DFT results

crystal & space group & case & method & result \\
\hline
Ti$_4$ZnAl$_{11}$ & P4mm & Ga incorporated on the Al sublattice (GaAl) (site 6 of 7), with 9.09% gallium & optB88-vdW & mean density of states in a window of roughly ±0.4 eV centred on E$_F$ 0.368 states/eV per atom \\
Cu3Au-type Ni$_3$In & - & - & r²SCAN & mean density of states in a window of roughly ±0.4 eV centred on E$_F$ 0.732 states/eV per atom; spin polarization near E$_F$ -53.36 %; maximum local spin moment 0.354 Bohr magnetons \\